First-principles data

the protonolysis reaction Ta(CH₃O)₂F₃(g) + CH₃OH(g) → Ta(CH₃O)₃F₂(g) + HF(g) was studied in ωB97X-D3(BJ), where its reaction entropy at 298 K and 1 bar equals -20.9 J/(mol K) and its zero-point contribution to the reaction enthalpy equals -5.9 kJ/mol.
Within ωB97X-D3(BJ), the gas-phase abstraction Rh(MeCp)(chd) + F → Rh(cyclo[C(CH2)CHCHCHCH])(chd) + HF (chd: 1,3-cyclohexadiene) is found to have a reaction entropy at 298 K and 1 bar of 17.3 J/(mol K) and a zero-point contribution to the reaction enthalpy of -12.0 kJ/mol.